WC predicts that VTaSi2SbP in P4mm (remark: doubtful: it includes the strain energy of another functional's geometry) has an energy of mixing ΔE_mix (reference states: TaVSi2Sb2 and TaVSi2P2, both in space group P4mm) of 95.78 meV per atom.